We ran HSE06 on a neutral indium interstitial in InHBr (space group C2/m) (supercell of 36 atoms) and found that its calculated widest gap near the Fermi level is 1.945 eV and its calculated gap between filled and empty levels is 0.000 eV.
When the (010) surface of CoCu2Al4 (space group Cm) (6.9 Å film) is calculated with HISS, the density of states within about 0.2 eV of the Fermi level is 0.268 states/eV per atom.
When Ir substituting for Pt (site 2 of 3) in Fe2Pt5Ni3 (space group P4/mmm) (10% Ir) is calculated with r2SCAN, the density of states within about 0.4 eV of the Fermi level is 0.893 states/eV per atom, the spin polarisation near the Fermi level is -54.86 %, the net spin moment of the cell is 22.47 μB and the largest spin moment on one atom is 3.301 μB.
We ran r2SCAN on the (110) face of Sr2Cu (space group I4/mmm) (8.0 Å thick film) and found that its mean distance to the nearest neighbour is 3.198 Å, its distance between the film's outermost nuclei is 5.456 Å and its shortest distance between two atoms is 3.069 Å.